Calculated properties

Ti<sub>2</sub>Pd<sub>3</sub>Ag (P4mm, #99), substitutional Cd on the Ag site, 1 of 4 replaced; GGA-PBEsol; density of states N(E) averaged over approximately E<sub>F</sub> ± 0.4 eV: 0.567 states/eV per atom
Ag<sub>6</sub>InSn (P-6m2, #187); r²SCAN; lattice constant a: 5.988 Å; c-axis lattice parameter: 4.791 Å